Computed values

With HISS, we obtain for an Os atom occupying a Ga lattice site (Os_Ga) in zinc-blende GaAs (F-43m, #216) (overall spin moment 1 μB when the defect charge is 0, 2 μB when it is -1) (remark: the spin is unsure; such values missed their lab check) a vertical emission energy if radiative (electron capture at charge 0) of 0.23 eV, a vertical photoionization energy (electron release from charge -1) of 0.57 eV, a vertical emission energy if radiative (hole capture at charge -1) of 1.15 eV and a vertical photoionization energy (hole release from charge 0) of 1.49 eV. Calculations on a Sn atom occupying a Hf lattice site paired with a Mg atom occupying a Hf lattice site (Sn_Hf–Mg_Hf) in monoclinic HfO2 (P21/c, #14) (charge -1, spin 1/2, about C1 symmetry, nucleus: Hf with 7 O at 2.03 to 2.21 Å, 2.17 Å from the atom with the most spin) with DD-PBE0 on HSE06 geometries (remark: this charge is never the stable one) yield a net spin on the atom (in its Voronoi cell) of -0.012 electrons. With r2SCAN, we obtain for Cu3Sn (Pmmn) (D0a structure, axes b < c < a, in tension along [001], other stresses relaxed) a transverse strain (perpendicular to the load and to [100], at 15% tensile strain) of -4.9 %, a transverse strain (perpendicular to the load and to [100], at 16.2% tensile strain) of -5.1 % and a transverse strain (perpendicular to the load and to [100], at 17.5% tensile strain) of -5.3 %. With rev-vdW-DF2, we obtain for an ordered monolayer of the carboxylic acid C5H10O2 (R-COOH → RCOO* + ½ H2, R = butyl) on bare β-Mo2N(001) (3.69 molecules per nm², 2 per cell) (remark: r2SCAN+rVV10's magnetism here may be an artefact) a number of gauche bonds in the tails of 0 per cell, a mean number of bonds to the surface of 2 per molecule and a mean bond length from the molecule's O to the surface's Mo of 2.12 Å. With r2SCAN, we obtain for an O atom (bonded to 2 Ga; 2.99 Å from the defect) at an O vacancy holding one H (charge +1; as H on metal; the missing O was bonded to 3 Ga; nearest metals Ga at 1.9 Å, Ga at 2.2 Å, Ga at 2.2 Å, Ga at 3.2 Å and Ga at 3.4 Å) in amorphous Ga2O3 (remark: such values missed their lab check; a learned potential made the glass) a quadrupole coupling C_Q of ¹⁷O of -5.91 MHz and a field-gradient asymmetry η of 0.67. With binary-encounter-Bethe (BEB) theory on G0W0 levels//ωB97X-D3(BJ), we obtain for gaseous HfCp2H2 (name: bis(cyclopentadienyl)dihydridohafnium) (remark: not checked against measurements) a total electron-impact ionization cross section at 10 eV of 0.701 Å², a total electron-impact ionization cross section at 12 eV of 2.83 Å², a total electron-impact ionization cross section at 15 eV of 6.44 Å², a total electron-impact ionization cross section at 20 eV of 12.9 Å², a total electron-impact ionization cross section at 30 eV of 21.9 Å² and a total electron-impact ionization cross section at 50 eV of 28.7 Å². Calculations on hydrogen interstitial (H_i) in a-In-Al-Zn-O with In:Al:Zn = 3:1:2 (realization no. 3 of the 154-atom cell) with HSE06 + transition-state theory with r²SCAN prefactors (remark: a learned potential made the glass; the activation energy is too high, to judge by measurements on In-Ga-Zn oxides) yield a log10 of the defect's diffusivity in cm²/s (charge +1, at 100 °C) of -20.2, a log10 of the defect's diffusivity in cm²/s (charge +1, at 200 °C) of -16.1, a log10 of the defect's diffusivity in cm²/s (charge +1, at 300 °C) of -13.5 and a log10 of the defect's diffusivity in cm²/s (charge +1, at 400 °C) of -11.5. With r2SCAN, we obtain for Mg on Sc's site next to Mg on Sc's site in cubic Sc2O3 (Ia-3) (in its lowest form at each charge) (remark: not checked against measurements) a relaxation volume (charge 0) of -2.3 Å³, a slope of the formation energy with tensile biaxial strain in the (001) plane (charge 0, minimum over orientations) of -27 meV/%, a slope of the formation energy with tensile biaxial strain in the (001) plane (charge 0, maximum over orientations) of 130 meV/%, a slope of the formation energy with tensile strain under uniaxial stress along [110] (charge 0, minimum over orientations) of -17 meV/% and a slope of the formation energy with tensile strain under uniaxial stress along [110] (charge 0, maximum over orientations) of 100 meV/%.